DFT results

Task: estimate the r2SCAN+rVV10 result for the etch step (*NH)2(*O)SiF + HF(g) + H2O(g) → (*NH)2SiF2 + *OH + H2O(g) (HF breaking the Si-O back bond, with H2O as the proton's relay) on Si2N2O (amorphous, surface groups per nm²: 1.7 NH2, 3.4 OH, 3.4 NH) (Si center with initial d(Si–F) = 1.59 Å, d(Si–O) = 1.64 Å and d(Si–N) = 1.69, 1.71 Å, breaking the 1.64 Å bond, cell area 1.18 nm²) (remark: a proton is already shared or passed in the adsorbed state; one patch of a glass that a learned potential made; one site of one small amorphous model; the surface is metastable, as it has a lower form).
Answer: zero-point contribution to the activation barrier measured from the adsorbed reactant 0.02 eV and zero-point contribution to the pre-reaction co-adsorption energy of the two molecules 0.16 eV

Q: What does r2SCAN+rVV10 give for the reaction Ge2H6(g) → Ge2H5* + H* (dissociative adsorption) at neighbouring atoms of two dimers in one row (bare Ge and bare Ge) on 2×1-reconstructed clean Si(001) (A = 2.36 nm² per surface cell)?
A: The ZPE contribution to the surface reaction barrier Ea, referenced to the adsorbed reactant is -0.03 eV and the change in the pre-reaction adsorption energy on including ZPE is -0.02 eV.

Task: estimate the r2SCAN+rVV10 result for the reaction Ge-H* + Zr(NMe2)4 → Ge-Zr(NMe2)3* + HNMe2 (ligand exchange on a hydrogen-ended surface) on Ge(100)-2×1 with both atoms of every dimer capped by a single H (A = 1.28 nm² per surface cell).
Answer: ZPE contribution to the surface reaction barrier Ea, referenced to the adsorbed reactant -0.03 eV, change in the transition-state energy on including ZPE, versus separated reactants -0.02 eV, change in the pre-reaction adsorption energy on including ZPE 0.01 eV and zero-point energy correction to the reaction energy from the separated reactants to the separated products 0.12 eV

Q: What does r2SCAN+rVV10 give for the reaction C3H8(g) → CH(CH3)2* + H* (dissociative adsorption; CH(CH3)2 goes to the In atom and H to the N atom) at two bonded surface atoms (bare In and bare N) on InN(11-20) clean surface (A = 1.40 nm² per surface cell) (remark: the saddle covers only part of the step)?
A: The ZPE contribution to the surface reaction barrier Ea, referenced to the adsorbed reactant is -0.16 eV and the change in the transition-state energy on including ZPE, versus separated reactants is -0.14 eV.

Task: estimate the r2SCAN+rVV10 result for the etch step (*C)Si(OH)3 + H2O(g) → *CH + Si(OH)4(g) (H2O breaking the last Si-C back bond; once the site has reacted with 2 H2O) on 4H-SiC(0001):H (1 H per top Si) (simulation cell of 0.98 nm²) (remark: on the hexagonally stacked one of this polytype's two terraces).
Answer: zero-point contribution to the activation barrier measured from the adsorbed reactant 0.01 eV, transition-state ZPVE relative to that of the separated reactants 0.12 eV and ZPE(adsorbed reactant state) − ZPE(separated reactants) 0.11 eV

Task: estimate the r2SCAN+rVV10 result for the reaction O-H* + Si2Cl6 → O-Si(SiCl3)Cl2* + HCl (first ligand exchange; SiCl3 = trichlorosilyl) on dried amorphous SiO2, with strained, exposed Si and 1.4 free OH per nm² (in-plane supercell area of 1.45 nm²) (remark: may bind too strongly, as part of the slab is held; one patch of a glass that a learned potential made).
Answer: zero-point vibrational energy (ZPVE) correction to the barrier from the adsorbed state -0.03 eV and vibrational zero-point contribution to the adsorption energy ΔE_ads in the pre-reaction complex 0.02 eV

Q: What does r2SCAN+rVV10 give for the reaction OH* + EtOH → OEt* + H2O (surface group's replacement) on hydroxylated TiO2 (anatase) (001), 4.7 terminal OH/nm^2 (A = 1.28 nm² per surface cell)?
A: The ZPE contribution to the surface reaction barrier Ea, referenced to the adsorbed reactant is -0.10 eV, the change in the transition-state energy on including ZPE, versus separated reactants is -0.03 eV, the change in the pre-reaction adsorption energy on including ZPE is 0.07 eV and the zero-point energy correction to the reaction energy from the separated reactants to the separated products is -0.04 eV.

Q: What does r2SCAN+rVV10 give for the reaction OMe* → H2C=O* + H* (ligand's decomposition on a metal; following MeOH → OMe* + H) on bare Al(111) (1.10 nm² cell)?
A: The zero-point vibrational energy correction to the barrier height is -0.21 eV and the zero-point energy correction to the reaction energy is -0.17 eV.

Q: What does r2SCAN+rVV10 give for the ligand transfer F* + B(NMe2)3 → NMe2* + BF(NMe2)2, which hands NMe2 to a top La atom (originally bonded to 9 F) on LaF3(0001) (1.33 nm² cell) (remark: other bonds change too)?
A: The zero-point energy contribution to the activation energy from the adsorbed state is -0.05 eV, the difference in zero-point vibrational energy between the transition state and the separated reactants is -0.04 eV and the zero-point energy correction to the reaction energy, from separated reactants to separated products is -0.03 eV.

Q: What does r2SCAN+rVV10 give for the reaction H2S(g) → SH* + H* (dissociative adsorption; SH goes to the In atom and H to the Sb atom) at two bonded surface atoms (bare In and bare Sb) on clean InSb(110) (1.80 nm² cell)?
A: The ZPE contribution to the surface reaction barrier Ea, referenced to the adsorbed reactant is -0.12 eV, the change in the transition-state energy on including ZPE, versus separated reactants is -0.06 eV, the change in the pre-reaction adsorption energy on including ZPE is 0.06 eV and the change in zero-point energy from the separated reactants to the product is 0.00 eV.

Task: estimate the r2SCAN+rVV10 result for the reaction N2H4(g) + C2H5* → N2H3* + C2H6(g) (exchange with a surface group; the molecule's H atom bonds to the surface group's C atom, and the rest of the molecule stays on the surface) at a surface Ga atom on otherwise clean GaN(11-20) surface (H on an adjacent N, 1.14 nm² surface cell).
Answer: ZPE contribution to the surface reaction barrier Ea, referenced to the adsorbed reactant -0.19 eV, change in the transition-state energy on including ZPE, versus separated reactants -0.17 eV, change in the pre-reaction adsorption energy on including ZPE 0.02 eV and zero-point energy correction to the reaction energy from the separated reactants to the separated products -0.03 eV

Q: What does r2SCAN+rVV10 give for the etch step (*Si)2(*SiH)SiH + I(g) → (*Si)2(*SiH)Si• + HI(g) (I• taking H) on (2×1)-reconstructed Si(100) surface with each dimer atom capped by a single H (simulation cell of 1.18 nm²) (remark: the gas has taken charge in one state, which semilocal DFT tends to put too low; the saddle covers only part of the step)?
A: The zero-point contribution to the activation barrier measured from the adsorbed reactant is -0.04 eV.

Task: estimate the r2SCAN+rVV10 result for the ligand transfer F* + SiF3Cl → Cl* + SiF4, which hands Cl to a top Zn atom (originally bonded to 4 F and 1 O) on fluorinated wurtzite ZnO(10-10), with 11.9 F per nm² (1.34 nm² cell) (remark: other bonds change too; the saddle covers only a later part of the step; the saddle may be that of another motion; the surface is metastable, as it has a lower form).
Answer: zero-point correction to the activation barrier (from an intermediate) -0.02 eV and difference in zero-point vibrational energy between the transition state and the separated reactants 0.05 eV

Task: estimate the r2SCAN+rVV10 result for the ligand transfer F* + SiCl4 → Cl* + SiFCl3, which hands Cl to the added Zn atom (originally bonded to 5 F) on ZnF2(110) + 1 ZnF2 unit (surface area of 1.65 nm² per cell).
Answer: zero-point energy contribution to the activation energy from the adsorbed state 0.00 eV, difference in zero-point vibrational energy between the transition state and the separated reactants 0.01 eV and ZPE contribution to the adsorption energy of the unreacted adsorbed state 0.02 eV